Within DFT-PBEsol, trigonal SnSeTe in P-3m1, No. 164 is found to have a density of states within about 0.2 eV of the Fermi level of 0.628 states/eV per atom. Si5C4Ge in Cm was studied in DFT-PBEsol, where its density of states within about 0.2 eV of the Fermi level equals 0.105 states/eV per atom. Within optB88-vdW, tetragonal BaPdGa3 in I4mm, No. 107 is found to have a density of states within about 0.2 eV of the Fermi level of 0.483 states/eV per atom. Within HISS, monoclinic InGa2AlN2As2 in Pm, No. 6 (same cell size and shape as InGa2AlN2P2) is found to have a density of states within about 0.2 eV of the Fermi level of 0.053 states/eV per atom.